Q: What does HSEsol+SOC give for HfSiO4 in I41/a (on the lattice of HfGeO4)?
A: The calculated smallest direct gap is 6.446 eV.

Q: What does r2SCAN+SOC give for CaLuSeS in R3m?
A: The density of states within about 0.2 eV of the Fermi level is 0.325 states/eV per atom and the mean Fermi velocity is 6.647 10⁵ m/s.

Task: estimate the HSE06 result for the titanium platinum germanide TiPtGe in P-6m2.
Answer: density of states within about 0.4 eV of the Fermi level 0.298 states/eV per atom

Task: estimate the DD-RSH-CAM+SOC result for ordered GaSe0.5S0.5 in R3m (+0.5% uniaxial strain along [1-100]).
Answer: calculated band gap 2.24 eV

Task: estimate the r2SCAN result for Zn3CdAl2P2N8 in P1 (remark: without LO-TO splitting).
Answer: highest zone-center phonon frequency 963 cm-1

Q: What does HLE17 give for the rubidium sodium lanthanum iodide RbNa2LaI6 in R3 (remark: doubtful)?
A: The hole mass (harmonic mean over directions) is 6.203 m_e.

Task: estimate the MS1 result for the cesium sodium niobium selenide Cs2NaNbSe4 in I-42m.
Answer: volume 36.8 Å³/atom

Q: What does r2SCAN give for the tantalum vanadium carbide TaV2C2 in Immm?
A: The lowest optical phonon at the zone centre (negative if imaginary) is 144.0 cm⁻¹.

Q: What does PET-OMAD-S (machine-learned potential) give for ordered Ga0.4Al0.6Sb in Imm2 (remark: without LO-TO splitting)?
A: The highest zone-center phonon frequency is 322 cm-1.

Q: What does r2SCAN give for LaIr2Al2 intermetallic in I4/mmm (on the lattice of LaIr2Ga2)?
A: The phonon-limited resistivity at 300 K is 19.2 μΩ cm.

Q: What does r2SCAN give for La2PdZnAs2O2 in P-4m2?
A: The volume is 18.8 Å³/atom.

Task: estimate the r2SCAN result for LiICl2 in P63/mmc.
Answer: volume 27.4 Å³/atom

Task: estimate the PBEsol result for BeMg4S3Te2 in R3m.
Answer: mean electron effective mass 0.23 m_e

Task: estimate the HSE06 result for Al2NP in Pmn21 (+3% biaxial strain in the (001) plane).
Answer: calculated smallest direct gap 1.009 eV

Task: estimate the PBEsol+D3(BJ) result for the strontium cadmium oxide SrCdO2 in R-3m.
Answer: mean electron effective mass 0.25 m_e

Task: estimate the HSE06 result for the magnesium tantalum carbide MgTa2C in R3m.
Answer: calculated band gap 0.00 eV

Task: estimate the SCAN+rVV10 result for the barium palladium platinum hydride Ba2PdPtH8 in C2/m.
Answer: hole mass (harmonic mean over directions) 0.666 m_e

Task: estimate the LAK result for Hf2WNi in P4/mmm.
Answer: density of states within about 0.2 eV of the Fermi level 0.771 states/eV per atom and mean Fermi velocity 4.447 10⁵ m/s

Task: estimate the PET-OMAD-S (machine-learned potential) result for Ga4P2AsSb in I-4.
Answer: formation energy -0.29 eV/atom

Task: estimate the M06-SX result for CdI2-type NiO2 (-0.8% uniaxial strain along [1-100]).
Answer: calculated band gap 3.14 eV

Task: estimate the PBEsol result for LuAlCO in R-3m.
Answer: elastic constant C13 105.4 GPa, elastic constant C33 291.5 GPa, elastic constant C44 115.0 GPa, Poisson's ratio (Hill average) 0.223, longitudinal speed of sound in a polycrystal 6.544 km/s and transverse speed of sound in a polycrystal 3.907 km/s

Task: estimate the LDA result for Li2GeSe3 in Imm2.
Answer: lowest optical phonon at the zone centre (negative if imaginary) 33.70 cm⁻¹

Task: estimate the r2SCAN result for CaZrN2 in R-3m (+0.5% biaxial strain in the (0001) plane).
Answer: volume 13.4 Å³/atom

Task: estimate the r2SCAN result for K2Mg2SbBi in P4mm.
Answer: mean electron effective mass 0.13 m_e